Calculated properties

Formula	Space group	Case	Theory	Remark	net magnetic moment μ [μB/atom]	experimental value
tetragonal FePtNi	I4mm, no. 107	under biaxial strain of +0.8% in the (110) plane	MS1	-	1.35	-
monoclinic gadolinium orthogallate	C2/m, no. 12	-	mBEEF	-	1.40	-
monoclinic Zn₃Pt₆CoNi₂	C2/m, no. 12	-	DFT-HSE06	doubtful	0.46	-
orthorhombic Ca₂VO₃	Immm, no. 71	uniaxial strain ε = -0.8% along [010]	HISS	-	0.00	-
rhombohedral RuCo₂Ni₂	R3̄m, no. 166	ε_biax = +1.6% in the (0001) plane, all other strains zero	DFT-PBEsol	-	0.86	-
trigonal TiReSSe₃	P3m1, no. 156	-	r2SCAN+rVV10	-	0.15	-
hexagonal Nd₂AuZnSi₂	P6̄m2, no. 187	-	HSEsol	-	1.22	-
rhombohedral barium hexafluoroiridate(IV)	R3̄m, no. 166	-	DFT (LDA)	-	0.12	-
trigonal ZrVBr₆	P3̄1m, no. 162	-	HSE06+D3(BJ)	-	0.00	-
tetragonal LuCoPO	P4/nmm, no. 129	under biaxial strain of -0.75% in the (001) plane	DFT-PBEsol	-	0.10	-
cubic Ca₂FeWO₆	Fm3̄m, no. 225	-	LAK	doubtful: the run may have ended in a false, metastable or unconverged electronic or spin state	0.15	-
CrCo2Al	Fm-3m	-	DFT-r2SCAN	-	0.75	saturation moment per atom = 0.375 μB (L2_1, polycrystal, annealed 1200 K, 24 h)
hexagonal V₂Se₃Te	P6̄m2, no. 187	-	DFT-PBEsol	-	0.31	-
rhombohedral Y₂RuCo₃	R3̄m, no. 166	lattice fixed to that of Sc₂RuCo₃	WC	-	0.26	-
orthorhombic CoMo₃	Immm, no. 71	uniaxial strain ε = -0.5% along [001]	HISS	-	0.58	-
tetragonal VSn₃	I4/mmm, no. 139	-	PBEsol+SOC	-	0.74	-
cubic Sm₃CoSn	Pm3̄m, no. 221	-	DFT-r2SCAN	doubtful	3.39	-
tetragonal TiAg₂Au	I4/mmm, no. 139	-	DFT-HSE06	doubtful: it relaxed to a cell whose proportions differ from the given one's by over 8%	0.45	-
tetragonal TiV₂Mn₃	P4/mmm, no. 123	-	DFT-r2SCAN	doubtful	0.21	-
Fr2MoOCl5	I4mm	-	DFT-r2SCAN	-	0.11	-
monoclinic InGaAlVAs₄	Pm, no. 6	-	DFT-r2SCAN	-	0.25	-
tetragonal YMn₂SiP	I4mm, no. 107	-	DFT (LDA)	-	0.72	-
KSmTe2	R-3m	-	PBEsol+U	-	1.37	-
TiAuCl6	P-1	-	r2SCAN+D3(BJ)	-	0.12	-
Cu3Au-type NiPt₃	-	-	DFT-r2SCAN	doubtful	0.46	-
rhombohedral CuMn₂SnO₆	R3, no. 146	-	DFT-PBEsol	-	0.70	-
cubic MnCoTe	F4̄3m, no. 216	uniaxial strain ∥ [111]: +3%, transverse dimensions constant	TPSS	-	1.33	-
orthorhombic TiNb₂Co₆Ga₃	Immm, no. 71	-	DFT-r2SCAN	-	0.42	-
trigonal TiV₂CN₂	P3m1, no. 156	lattice fixed to that of TiW₂CN₂	AM05	-	0.15	-
CeCuAl3	Fmm2	-	DFT-r2SCAN	-	0.19	-
monoclinic gadolinium disilicate	C2/m, no. 12	under an applied pressure of 5 GPa	BEEF-vdW	-	1.27	-
cubic MoRuNiAl	F4̄3m, no. 216	-	DFT-PBEsol	-	0.25	-